First-principles data

When NaAg₃Sn₄Si₆As₁₂ (R3m, rhombohedral) (temperature: 300) is calculated with Boltzmann equation in PET-MAD, on a structure that the potential relaxed and DFT didn't, the mean phonon thermal conductivity κph at room temperature from the Peierls-Boltzmann equation with a learned interatomic potential is 1.06 W/(m K), the largest eigenvalue of the κl tensor at room temperature (MLIP + BTE) is 1.16 W/(m K), the min. principal κL (300 K, BTE, MLIP) is 0.86 W/(m K), the ratio of largest to smallest principal lattice thermal conductivity at room temperature from the phonon Boltzmann equation with a machine-learnt potential is 1.35, the average isotopically pure lattice thermal conductivity at room temperature (BTE, machine-learning potential) is 1.07 W/(m K) and the average fractional linewidth Γ/ω at room temperature from the phonon BTE with an ML potential is 1.67 %.
When HfSnO₄ (Cmmm, orthorhombic) (temperature: 300, grain: 20) is calculated with Boltzmann equation in PET-MAD, on a structure that the potential relaxed and DFT didn't, the mean phonon thermal conductivity κph at room temperature from the Peierls-Boltzmann equation with a learned interatomic potential is 32.01 W/(m K), the largest eigenvalue of the κl tensor at room temperature (MLIP + BTE) is 44.71 W/(m K), the min. principal κL (300 K, BTE, MLIP) is 24.69 W/(m K), the ratio of largest to smallest principal lattice thermal conductivity at room temperature from the phonon Boltzmann equation with a machine-learnt potential is 1.81, the average isotopically pure lattice thermal conductivity at room temperature (BTE, machine-learning potential) is 32.65 W/(m K) and the average fractional linewidth Γ/ω at room temperature from the phonon BTE with an ML potential is 1.04 %.
We ran Boltzmann equation in PET-MAD, on a structure that the potential relaxed and DFT didn't on Ag4Al3Si3O12Cl (P-43n) (temperature: 300) and found that its mean phonon thermal conductivity κph at room temperature from the Peierls-Boltzmann equation with a learned interatomic potential is 1.41 W/(m K), its largest eigenvalue of the κl tensor at room temperature (MLIP + BTE) is 1.41 W/(m K), its min. principal κL (300 K, BTE, MLIP) is 1.41 W/(m K), its ratio of largest to smallest principal lattice thermal conductivity at room temperature from the phonon Boltzmann equation with a machine-learnt potential is 1.00, its average isotopically pure lattice thermal conductivity at room temperature (BTE, machine-learning potential) is 1.41 W/(m K) and its average fractional linewidth Γ/ω at room temperature from the phonon BTE with an ML potential is 4.43 %.
We ran Boltzmann equation in PET-MAD, on a structure that the potential relaxed and DFT didn't on Li2In5P3Te2S2 (I-4m2) (temperature: 300) and found that its mean phonon thermal conductivity κph at room temperature from the Peierls-Boltzmann equation with a learned interatomic potential is 11.87 W/(m K), its average isotopically pure lattice thermal conductivity at room temperature (BTE, machine-learning potential) is 12.41 W/(m K), its average fractional linewidth Γ/ω at room temperature from the phonon BTE with an ML potential is 0.96 %, its relative weight of the Wigner coherence term in κ_lat at room temperature (BTE with an ML interatomic potential) is 1.00 %, its proportion of heat-carrying phonon scattering due to 4-phonon interactions at room temperature (Peierls-Boltzmann equation, machine-learning force field) is 14.7 % and its phonon MFP at 50% of cumulative κL at room temperature from the Boltzmann transport equation with an MLIP is 101.6 nm.
We ran Boltzmann equation in PET-MAD, on a structure that the potential relaxed and DFT didn't on MgPtO3 (R-3) (temperature: 300) and found that its mean phonon thermal conductivity κph at room temperature from the Peierls-Boltzmann equation with a learned interatomic potential is 18.60 W/(m K), its largest eigenvalue of the κl tensor at room temperature (MLIP + BTE) is 21.50 W/(m K), its min. principal κL (300 K, BTE, MLIP) is 12.78 W/(m K), its ratio of largest to smallest principal lattice thermal conductivity at room temperature from the phonon Boltzmann equation with a machine-learnt potential is 1.68, its average isotopically pure lattice thermal conductivity at room temperature (BTE, machine-learning potential) is 18.78 W/(m K) and its average fractional linewidth Γ/ω at room temperature from the phonon BTE with an ML potential is 0.95 %.
We ran Boltzmann equation in PET-MAD, on a structure that the potential relaxed and DFT didn't on KAl2GeAs (P3m1) (temperature: 300) and found that its mean phonon thermal conductivity κph at room temperature from the Peierls-Boltzmann equation with a learned interatomic potential is 5.66 W/(m K), its largest eigenvalue of the κl tensor at room temperature (MLIP + BTE) is 7.29 W/(m K), its min. principal κL (300 K, BTE, MLIP) is 2.39 W/(m K), its ratio of largest to smallest principal lattice thermal conductivity at room temperature from the phonon Boltzmann equation with a machine-learnt potential is 3.05, its average isotopically pure lattice thermal conductivity at room temperature (BTE, machine-learning potential) is 5.76 W/(m K) and its average fractional linewidth Γ/ω at room temperature from the phonon BTE with an ML potential is 1.39 %.
We ran Boltzmann equation in PET-MAD, on a structure that the potential relaxed and DFT didn't on MgAlBO₄ (Pnma, orthorhombic) (temperature: 300) and found that its mean phonon thermal conductivity κph at room temperature from the Peierls-Boltzmann equation with a learned interatomic potential is 18.18 W/(m K), its largest eigenvalue of the κl tensor at room temperature (MLIP + BTE) is 21.83 W/(m K), its min. principal κL (300 K, BTE, MLIP) is 11.68 W/(m K), its ratio of largest to smallest principal lattice thermal conductivity at room temperature from the phonon Boltzmann equation with a machine-learnt potential is 1.87, its average isotopically pure lattice thermal conductivity at room temperature (BTE, machine-learning potential) is 18.52 W/(m K) and its average fractional linewidth Γ/ω at room temperature from the phonon BTE with an ML potential is 0.99 %.
We ran Boltzmann equation in PET-MAD, on a structure that the potential relaxed and DFT didn't on TiGeO₄ (I-4m2, tetragonal) (temperature: 300) and found that its mean phonon thermal conductivity κph at room temperature from the Peierls-Boltzmann equation with a learned interatomic potential is 18.71 W/(m K), its largest eigenvalue of the κl tensor at room temperature (MLIP + BTE) is 19.73 W/(m K), its min. principal κL (300 K, BTE, MLIP) is 16.66 W/(m K), its ratio of largest to smallest principal lattice thermal conductivity at room temperature from the phonon Boltzmann equation with a machine-learnt potential is 1.18, its average isotopically pure lattice thermal conductivity at room temperature (BTE, machine-learning potential) is 18.98 W/(m K) and its average fractional linewidth Γ/ω at room temperature from the phonon BTE with an ML potential is 1.64 %.
We ran Boltzmann equation in PET-MAD, on a structure that the potential relaxed and DFT didn't on Ba₅Hf₂W₂O₁₅ (P-3m1, trigonal) (temperature: 300) and found that its mean phonon thermal conductivity κph at room temperature from the Peierls-Boltzmann equation with a learned interatomic potential is 3.31 W/(m K), its largest eigenvalue of the κl tensor at room temperature (MLIP + BTE) is 3.92 W/(m K), its min. principal κL (300 K, BTE, MLIP) is 2.07 W/(m K), its ratio of largest to smallest principal lattice thermal conductivity at room temperature from the phonon Boltzmann equation with a machine-learnt potential is 1.90, its average isotopically pure lattice thermal conductivity at room temperature (BTE, machine-learning potential) is 3.37 W/(m K) and its average fractional linewidth Γ/ω at room temperature from the phonon BTE with an ML potential is 1.90 %.
When Cs₄SnTe₄ (P-43n, cubic) (temperature: 300) is calculated with Boltzmann equation in PET-MAD, on a structure that the potential relaxed and DFT didn't, the mean phonon thermal conductivity κph at room temperature from the Peierls-Boltzmann equation with a learned interatomic potential is 0.34 W/(m K), the largest eigenvalue of the κl tensor at room temperature (MLIP + BTE) is 0.34 W/(m K), the min. principal κL (300 K, BTE, MLIP) is 0.34 W/(m K), the ratio of largest to smallest principal lattice thermal conductivity at room temperature from the phonon Boltzmann equation with a machine-learnt potential is 1.00, the average isotopically pure lattice thermal conductivity at room temperature (BTE, machine-learning potential) is 0.34 W/(m K) and the average fractional linewidth Γ/ω at room temperature from the phonon BTE with an ML potential is 3.98 %.
When BeSnP₂ (Pmc2₁, orthorhombic) (temperature: 300) is calculated with Boltzmann equation in PET-MAD, on a structure that the potential relaxed and DFT didn't, the mean phonon thermal conductivity κph at room temperature from the Peierls-Boltzmann equation with a learned interatomic potential is 34.47 W/(m K), the largest eigenvalue of the κl tensor at room temperature (MLIP + BTE) is 50.35 W/(m K), the min. principal κL (300 K, BTE, MLIP) is 26.08 W/(m K), the ratio of largest to smallest principal lattice thermal conductivity at room temperature from the phonon Boltzmann equation with a machine-learnt potential is 1.93, the average isotopically pure lattice thermal conductivity at room temperature (BTE, machine-learning potential) is 40.15 W/(m K) and the average fractional linewidth Γ/ω at room temperature from the phonon BTE with an ML potential is 0.34 %.
When Lu₆MoO₁₂ (R-3, rhombohedral) (temperature: 300) is calculated with Boltzmann equation in PET-MAD, on a structure that the potential relaxed and DFT didn't, the mean phonon thermal conductivity κph at room temperature from the Peierls-Boltzmann equation with a learned interatomic potential is 2.86 W/(m K), the largest eigenvalue of the κl tensor at room temperature (MLIP + BTE) is 3.94 W/(m K), the min. principal κL (300 K, BTE, MLIP) is 2.32 W/(m K), the ratio of largest to smallest principal lattice thermal conductivity at room temperature from the phonon Boltzmann equation with a machine-learnt potential is 1.70, the average isotopically pure lattice thermal conductivity at room temperature (BTE, machine-learning potential) is 2.86 W/(m K) and the average fractional linewidth Γ/ω at room temperature from the phonon BTE with an ML potential is 3.00 %.